Task: estimate the r2SCAN result for the (111) face of Re2FeNi12Ir8B6 in Fm-3m (remark: on the ReB3 side of (111), O next to Re, H to Ir and Re).
Answer: barrier to splitting adsorbed H2O in r2SCAN 0.60 eV and transition-state energy for splitting H2O in r2SCAN -0.06 eV